Calculated properties

trigonal AgMg (P3m1) by SevenNet-0 (machine-learned potential) -> incompressibility 56 GPa [experimental value: AgMg (beta', Pm-3m): bulk modulus = 64.8 GPa (single crystal, 350 K, from single-crystal elastic constants)]
monoclinic ordered Ga0.5Al0.5BN2 (Cm), [001] axis strained uniaxially by -1.5% by DFT (PBEsol) -> lowest optical phonon frequency at Γ (imaginary shown as negative) 188.9 1/cm, ⟨ε∞⟩ 5.127, long-wavelength index of refraction (isotropic average) 2.264
VNbN2 (P3m1), at 1.5 GPa by DFT (PBE) -> calculated electronic band gap 0.00 eV
ScVI6 (P-31m) by PBE+D3(BJ) -> volume 35.6 Å³/atom
tetragonal MgK2H4 (I4/mmm) by PBE0@PBE -> calculated electronic band gap 5.27 eV
tetragonal SnNb2HfO8 (P-4m2) by MACE-MPA-0 (machine-learned potential) -> lowest optical phonon frequency at Γ (imaginary shown as negative) -100.7 1/cm
rhombohedral ordered Mg0.5Zn0.5O (R-3m) by PBE+D4 -> E − E(Cmmm, form 1) 1.140 meV atom⁻¹
TiMoRu2N2 (P4mm) by DFT (PBEsol) -> density of states within about 0.2 eV of the Fermi energy 0.798 states/eV per atom
trigonal ordered In0.75Ga0.25Se (P3m1) by PBE+D3(BJ) (remark: doubtful: the gap is so narrow that the bands may be inverted) -> hole effective mass mh* harmonically averaged over directions 0.104 mₑ
tetragonal AuCu3Cl4 (I4/mmm) by GFN1-xTB (tight binding) -> elastic tensor component C33 113.8 GPa, elastic tensor component C44 11.31 GPa, ν_VRH 0.410, aggregate compressional wave velocity VP 4.053 km/s, aggregate shear-wave velocity VS 1.584 km/s, elastic-constant Debye temperature TD 203.3 K
HfV2SnO8 (I-42m) by PBE+U -> calculated gap between occupied and unoccupied bands at the sampled k-points (may overestimate the band gap, reported as 0 below 0.1 eV) 0.25 eV
monoclinic PtHfSe4 (P2/m), +2% (100) biaxial strain by PET-OMat-S+D3(BJ) (machine-learned potential) -> strain energy per atom 6.084 meV atom⁻¹, average of the two in-plane principal stresses (tension taken as positive) 2.127 GPa